DFT results

Crystal	Case	Method	Remark	Ru 3d5/2 core-electron binding energy (CEBE) from E_F on a scale anchored to one measured line [eV]	XPS chemical shift of Ru 3d5/2 from the substrate component [eV]
clean Ru(0001) surface	surface Ru atom (bonded to 9 Ru, and to O and C of the adsorbate; level with the adsorbate-free surface's top heavy atom) beside reacted tricarbonyl(2,3-dimethylbutadiene)ruthenium (split into C8H10O2Ru (on Ru) and CO (on Ru)), adsorption density 0.99 nm⁻²	PBEsol ΔSCF on r2SCAN+rVV10 geometries	its lab check passed, but had no case like this; other products may be lower	279.89	-0.11